Formula; Symmetry; Case; Functional; Surface energy [J/m²]
Ti4SiC2Sb; P-6m2; (11-20) surface, 6.2 Å film; PBEsol; 2.17